First-principles data

## Ga2O3 (amorphous), Ga atom (bonded to 4 O at 1.81 to 1.86 Å), quenched sample no. 5, free of defects
DFT-r2SCAN results
remark: such values missed their lab check; a learned potential made the glass
⁷¹Ga C_Q: 11.1 MHz
electric field gradient asymmetry parameter: 0.68

## gallium zinc oxide (amorphous, 1 Ga per 1 Zn), Ga atom (bonded to 4 O; 3.39 Å from the defect) at interstitial H (charge -1; as H on metal; nearest metals Zn at 1.6 Å, Zn at 1.8 Å, Ga at 2.8 Å, Zn at 2.9 Å and Zn at 2.9 Å)
HSE06 on r2SCAN geometries results
remark: such values missed their lab check; a learned potential made the glass; usually not the lowest form at this charge
⁷¹Ga C_Q: 12.5 MHz

## amorphous In-Ga oxide (In:Ga = 1:5), Ga atom (bonded to 5 O at 1.85 to 2.03 Å), defect-free, quenched sample 6
HSE06 on r2SCAN geometries results
remark: such values missed their lab check; a learned potential made the glass
⁷¹Ga C_Q: 11.7 MHz

## gallium zinc oxide (amorphous, 2 Ga per 1 Zn), Ga atom (with a share of the trapped electrons; neighbours O at 1.90, 1.92 and 1.97 Å; nearest metal Ga at 2.52 Å; 4.04 Å from the defect) at interstitial H (charge -1; as a hydroxyl; nearest metals Zn at 2.3 Å, Ga at 2.5 Å, Ga at 3.1 Å, Zn at 3.4 Å and Ga at 3.4 Å)
DFT-r2SCAN results
remark: such values missed their lab check; a learned potential made the glass; metals trap two of the electrons; the sign means little, as η is near 1
⁷¹Ga C_Q: 31.6 MHz
electric field gradient asymmetry parameter: 0.91

## amorphous In-Ga-Zn oxide (In:Ga:Zn = 1:4:1), Ga atom (bonded to 4 O; 3.96 Å from the defect) at an O vacancy (charge 0; the missing O was bonded to 2 Ga and 1 Zn; nearest metals Ga at 1.5 Å, Ga at 1.6 Å, Zn at 2.7 Å, Ga at 3.0 Å and Ga at 3.5 Å)
HSE06 on r2SCAN geometries results
remark: such values missed their lab check; a learned potential made the glass
⁷¹Ga C_Q: 15.9 MHz

## amorphous In-Ga oxide (In:Ga = 1:2), Ga atom (bonded to 5 O; 2.81 Å from the defect) at an O vacancy holding two H (charge 0; as two H on metals; the missing O was bonded to 1 In and 2 Ga; nearest metals Ga at 2.0 Å, Ga at 2.2 Å, In at 2.3 Å, Ga at 2.8 Å and Ga at 3.5 Å)
HSE06 on r2SCAN geometries results
remark: such values missed their lab check; a learned potential made the glass
⁷¹Ga C_Q: 11.0 MHz

## gallium zinc oxide (amorphous, 5 Ga per 1 Zn), Ga atom (neighbours O at 1.83, 1.85 and 1.90 Å; H at 1.56 Å; nearest metal Ga at 2.94 Å; 1.56 Å from the defect) at an O vacancy holding one H (charge +1; as H on metal; the missing O was bonded to 2 Ga and 1 Zn; nearest metals Ga at 1.7 Å, Zn at 2.0 Å, Ga at 2.5 Å, Ga at 2.8 Å and Ga at 3.2 Å)
LAK on r2SCAN geometries results
remark: such values missed their lab check; a learned potential made the glass; the sign means little, as η is near 1
⁷¹Ga C_Q: -16.1 MHz
electric field gradient asymmetry parameter: 0.94